interstitial H near the interface of SiO2 on 4H-SiC(1-100), 5.6 Å into the amorphous SiO2 from interface 2, bonded to 1 O at charge +1, bonded to 1 Si at charge -1 by HISS (remark: one site in one model; the same calculation in HSE06 missed its lab check) => Et − Ev (+1/-1), 4H-SiC 2.60 eV
D022 Al3Ti in I4/mmm, (001) top surface, current in that plane and perpendicular to [100], single crystal with fully diffuse surfaces, D022 structure by r2SCAN + a Boltzmann size-effect model (remark: not checked against measurements; its bulk resistivity comes from a calculation that missed its lab check) => thin-film resistivity at 295 K and 5 nm thickness 19.8 micro-ohm cm, thin-film resistivity at 295 K and 10 nm thickness 14.8 micro-ohm cm, thin-film resistivity at 295 K and 20 nm thickness 11.9 micro-ohm cm
one added water molecule (whole or as two hydroxyls) in amorphous In-Ga-Zn oxide (In:Ga:Zn = 3:2:1), at a site beside a void where it rests at charge 0 as two hydroxyls, with O bonded to Ga at 1.88 Å, In at 2.24 Å, and O bonded to Ga at 1.98 Å, In at 2.19 Å, In at 2.37 Å, Fermi level at the conduction band minimum, against water vapour by HSE06 (relaxed in HSE06) (remark: a learned potential made the glass; not checked against measurements, and a related check on crystals missed; without dispersion; one site in one model) => charged-state formation energy (q = 0) -1.07 eV
beta-Si3N4, vanadium on the Si site, defect density 1e20 cm-3, -1 charge state, 2 unpaired spins, electron-phonon scattering not included by HSE06 (partly with r2SCAN force constants) + T-matrix and Boltzmann transport (remark: the same calculation in r2SCAN missed its lab check on dopants that give free carriers; the defect's scattering is probably a little low; leaves out scattering by the defect's spin or reorientation; this method makes the pure crystal's conductivity far too high) => average inverse relaxation time for phonon-defect scattering at 2 THz 1.2 ns⁻¹, average inverse relaxation time for phonon-defect scattering at 3 THz 20 ns⁻¹, average inverse relaxation time for phonon-defect scattering at 4 THz 62 ns⁻¹, average inverse relaxation time for phonon-defect scattering at 6 THz 210 ns⁻¹, average inverse relaxation time for phonon-defect scattering at 8 THz 160 ns⁻¹, average inverse relaxation time for phonon-defect scattering at 12 THz 120 ns⁻¹